According to r2SCAN meta-GGA, MnSrN<sub>2</sub> (P2<sub>1</sub>) has a maximum on-site magnetic moment of 2.88 μ_B, a saturation magnetisation μ_0M_s of 0.00 T, an absolute DOS spin polarization at E<sub>F</sub> of 0.0 % and an energy of the lowest non-ferromagnetic order relative to the ferromagnetic state of -28 meV per magnetic atom.